DFT results

1. a shorted capacitor of polar (Pca21) ZrO2 (001) between Ir(111) electrodes, 8 cation planes thick, fcc Ir strained to fit the film, abrupt single-domain model, polarization counted from cubic fluorite: PBEsol on r²SCAN+rVV10 geometries (remark: the same calculation in HSE06 missed its lab check; the electrode is strained by up to 6.2%) hole barrier (interface that the polarization points toward) 1.70 eV
2. a shorted capacitor of polar (Pca21) Hf0.5Zr0.5O2 (001) between Pd(111) electrodes, 8 cation planes thick, ordered alloy, fcc Pd strained to fit the film, abrupt single-domain model, polarization counted from cubic fluorite: spin-polarized r²SCAN+rVV10 on geometries relaxed without spin (remark: the same calculation in HSE06 missed its lab check; the electrode is strained by up to 5.4%) hole barrier (interface that the polarization points toward) 1.60 eV